Simulation summary

Crystal & Space group & Theory & Calculated bandgap [eV] \\
\hline
Sc4NCl5 & #12 & DFT-HSE06 & 0.00 \\
BaSrSeS & #160 & DFT-HSE06 & 2.98 \\
Rb3Ca2UTe6 & C2/m & DFT-HSE06 & 1.59 \\
Ti2Ir3Ga2 & #166 & DFT-r2SCAN & 0.00 \\
ZnAs4 & #14 & DFT-HSE06 & 0.00 \\
Rb3TlNp2S6 & #12 & DFT-HSE06 & 1.57 \\
Cs2UNp2Te6 & #12 & DFT-HSE06 & 1.25 \\
Y4NiCr3O12 & P-1 & DFT-HSE06 & 1.57 \\
Zn4AsNBr2 & #82 & DFT-r2SCAN & 1.67 \\
NH3 (ammonia) & #198 & DFT-HSE06 & 6.25 \\
AgCr2S4 & #12 & DFT-HSE06 & 0.00 \\
TiTeS & #156 & DFT-HSE06 & 0.00 \\